First-principles data

We ran r²SCAN on a Zn atom (bonded to 4 O; to 5 O without the defect; 3.76 Å from the defect) at interstitial H (charge -1; as H on metal; nearest metals Ga at 1.5 Å, Zn at 2.1 Å, Ga at 2.7 Å, Zn at 2.9 Å and Ga at 3.1 Å) in amorphous GaZnO_x (Ga/Zn = 1/1) (remark: not checked against measurements; a learned potential made the glass; usually not the lowest form at this charge; includes a lasting rearrangement of the glass; without the cell's charged background, about 0.2 eV higher per unit of positive charge; with the core hole its sign may differ) and found that its initial-state Zn 1s binding-energy shift (relative to its element's mean in the defect-free film) is 0.30 eV and its initial-state Zn 1s binding-energy shift (relative to the same atom without the defect) is 0.16 eV. We ran DD-r²SCAN on a pair made of an Al substitutional on Si and an Al substitutional on Si in 4H-SiC (P6_3mc) (hexagonal–hexagonal Si site pair, spin magnetic moment per defect of 1 μB at charge -1 and 0 μB at charge -2) (remark: the pair isn't bound at some charges) and found that its mass-weighted displacement ΔQ between the charge states (-1/-2) is 0.77 amu^½ Å and its largest displacement of an atom between the charge states (-1/-2) is 0.06 Å. We ran HSE06 ΔSCF on r²SCAN+rVV10 geometries on a C atom (in C2H6Al; bonded to 3 H and Al; one of 2 alike) of the adsorbed product of the step AlMe3 → AlMe2* + Me* on bare (100) face of MgO (surface coverage 0.71 nm⁻²) (remark: its lab check passed, but had no case like this; the product may have lower forms) and found that its core-level C 1s binding energy (from the vacuum level of the adsorbate-free surface, calibrated to one measured line) is 287.59 eV. We ran r²SCAN on near-interfacial V_O in an amorphous La2O3/SiO2 bilayer, both layers amorphous (0.8 Å from interface 2 in a-La2O3, coordinated by 3 La and 1 Si) (remark: one site in one model; the defect moves or rebonds away from this site; not converged with the cell's size; the same calculation in HSE06 missed its lab check) and found that its transition level above valence band of amorphous La2O3 (+1/0) is 1.55 eV. When the H2O* → OH* + H* step on an Rh(111) slab with 2.5 Me-amd per nm² already adsorbed (1.57 nm² cell, Me-amd: N,N'-dimethylacetamidinate) is calculated with rev-vdW-DF2 (remark: this method missed its lab check on clean surfaces' barriers; it binds differently on the clean surface; the clean surface's cell may differ in width), the energy of the transition state less that on the clean surface, both relative to the gas is -0.13 eV. We ran ωB97X-D3(BJ) on the gas-phase conversion of Mo(CH3O)Cl3 to Mo(CH3O)2Cl2 via protonolysis by CH3OH with release of HCl and found that its Mo-O distance (new bond in the first product) is 1.84 Å, its Mo-O Mayer bond order (new bond in the first product) is 1.00, its Hirshfeld charge on the Mo in the first product is 0.74 e, its H-Cl distance (new bond in the second product) is 1.28 Å and its H-Cl Mayer bond order (new bond in the second product) is 0.99. When the reaction Ti(N(CH3)2)3(Cp)* → Ti(CH3NCH2)(N(CH3)2)2(Cp)* + H* on Si/Ti-terminated C54-TiSi2(131) (axes a < b < c) is calculated with rev-vdW-DF2 (remark: the barrier may be too low, as DFT didn't follow the whole path), the C-H distance in the transition state (breaking bond) is 1.83 Å, the magnitude of the transition state's imaginary frequency (rigid slab) is 502 cm-1, the net Bader charge on the adsorbate in the transition state is -0.76 e and the zero-point correction to the forward barrier is -0.21 eV. We ran r²SCAN+rVV10 with HSE06 band edges on a H substitutional on S in ordered GeSe0.75S0.25 (P-1) (ordered alloy, chemical potentials referenced to the elemental phases) (remark: not checked against measurements) and found that its formation energy with Fermi level in mid gap is 2.48 eV and its most stable charge with Fermi level in mid gap is 1 e. When vacancy-mediated migration of Ca in Ti2AlN (P6_3/mmc) (substitutional on the Al site, paired with V_Al) is calculated with PBEsol on r²SCAN geometries (remark: not checked against measurements; activation energies built on it missed their lab check), the migration barrier (within the (001) plane) is 0.75 eV and the top of the highest hop in which the guest moves (above the lowest guest-vacancy pair) is 0.75 eV. We ran harmonic transition-state theory on optB88-vdW//rev-vdW-DF2 on the reaction CH2CH* → C2H2* + H* on Si-terminated ZrSi2(021) (axes c < a < b) (remark: the same calculation in rev-vdW-DF2 missed its lab check on barriers) and found that its log10 of the forward rate constant in s⁻¹ (200 °C) is 4.1, its log10 of the forward rate constant in s⁻¹ (300 °C) is 5.6, its log10 of the forward rate constant in s⁻¹ (400 °C) is 6.7 and its log10 of the backward rate constant in s⁻¹ (300 °C, per site at unit coverages) is 6.1. We ran B3LYP-D4/C-PCM on intermediate 2 for H3O⁺-promoted hydrolysis of the Si–N bond of SiF3–NHCH3, a cluster model of SiCN, in water (3 further explicit waters, etchant at 1 mol/L, associative path; at this point: adduct) and found that its Si-N distance (bond to the leaving group) is 1.931 Å, its Si-O distance (new bond) is 1.665 Å and its angle between the new bond and the bond to the leaving group is 89 degrees. When a free-standing 4.12 nm thick (001) film of NbAs (I41md) (28 atomic layers, unlike faces with the top one Nb-terminated) is calculated with r²SCAN (remark: magnetic here, unlike the bulk, perhaps spuriously), the relaxed interlayer spacing (layers 1 and 2 from the top) is 0.762 Å, the relaxed interlayer spacing (layers 2 and 3 from the top) is 2.012 Å and the relaxed interlayer spacing (layers 3 and 4 from the top) is 0.981 Å.